DFT results

Q: What does VASP (PBEsol) give for ZnTe grown at 800 °C (anion share 1) with Li at a doping level of 10^19 cm⁻³ (remark: in holes, at the solubility limit)?
A: The log10 of the doping limit in cm⁻³ is 20.28.

Q: What does our DFT code (r2SCAN) give for BAs, doped with 10^18.55 cm⁻³ Be, grown at 900 °C with anion share 1 (remark: in holes, at the solubility limit)?
A: The log10 of the doping limit in cm⁻³ is 19.52.

Q: What does our DFT code (r2SCAN) give for the 4H polytype of SiC containing 10^20.25 Al dopant atoms/cm³ after 2200 °C growth in a 10^−3 bar hydrogen ambient with anion share 1 followed by annealing at 1250 °C (remark: hydrogen from H2 or its compound with the anion, whichever gives it the lower chemical potential; in holes, at the solubility limit)?
A: The log10 of the doping limit in cm⁻³ is 20.65.

Task: estimate the DFT code (r2SCAN) result for a crystal of germanium grown at 900 °C with gallium impurities at a density of 10^20.45 cm⁻³ (remark: in holes, at the solubility limit).
Answer: log10 of the doping limit in cm⁻³ 20.94